Sn2SiGeO8 [Pmmm] by rigid-ion Morse (force field) (remark: doubtful: the cell and its end members may not have kept one structure) => mixing energy relative to SnGeO$_{4}$ and SnSiO$_{4}$ in the Pmmm structure -2.712 meV per atom